Calculated properties

## monoclinic Ge1 Mg1 O3 (space group C2/m)
mBJ results
remark: doubtful
directional harmonic mean hole mass ⟨1/mh*⟩⁻¹: 4.133 m₀

## Pd, (001)-cut slab, thickness ≈ 10 Å, Au substituted for the outermost Pd
PBE+SOC results
density of states within about 0.2 eV of the Fermi energy: 1.209 states/eV per atom

## HfZrGe2O8 (space group I-4m2)
SevenNet-l3i5 (machine-learned potential) results
K0: 197 GPa

## CoFe (space group Cmmm), (100) surface, 8.5 Å film
r²SCAN results
total magnetic moment per atom: 2.4 μB/atom